First-principles data

Formula & Case & Functional & Remark & Result \\
\hline
iridium–gold neutral-atom pair in isolation & lowest state found, referenced to the free atoms & scalar-relativistic Hartree-Fock & not checked against measurements & potential energy of interaction with the atoms 1 Å apart 334.8 eV; potential energy of interaction with the atoms 1.1 Å apart 209.4 eV \\
amorphous InGaZnO4 with a low mass density of 5.53 g cm⁻³ & Zn atom (bonded to 3 O and 1 H; to 4 O without the defect; 1.77 Å from the defect) at an O vacancy holding one H (charge +1; as H on metal; the missing O was bonded to 1 In, 1 Ga and 2 Zn; nearest metals Ga at 1.9 Å, Zn at 2.0 Å, In at 2.3 Å, Zn at 2.6 Å and Ga at 3.5 Å) & HSE06 on r2SCAN geometries & such values missed their lab check; a learned potential made the glass & C_Q(⁶⁷Zn) 19.8 MHz \\